crystal, space group, theory, remark, result
RbNaIn2Br4, P2/m, r2SCAN+SOC, -, atomic volume 35.6 Å^3/atom
Sr2Pd2FeRuGe4, C222, HSE06 hybrid DFT, doubtful: the cell isn't fully relaxed, calculated band-gap energy 0.00 eV
Mo2TiSi3, Amm2, r2SCAN meta-GGA, -, frequency of the lowest Γ-point optical mode (negative values denote imaginary frequencies) 113.4 1/cm
TaOsRh2, P4/mmm, BEEF-vdW, -, electronic density of states near the Fermi level (within about 0.2 eV) 0.769 states/eV per atom; Fermi velocity averaged over the Fermi surface 4.672 10⁵ m/s